Calculated properties

crystal & symmetry & theory & states at the Fermi level [per eV per atom] \\
\hline
ordered MgHf$_{0.5}$Zr$_{0.5}$ & P2$_{1}$/m, No. 11 & DFT (r2SCAN) & 0.71 \\
Bi2 In2 Sn5 & C2/m, No. 12 & r²SCAN+rVV10 & 0.46 \\
Li1 O8 & P2/m, No. 10 & r²SCAN+rVV10 & 0.14 \\
Bi4 Ni3 & C2/m, No. 12 & DFT (r2SCAN) & 0.56 \\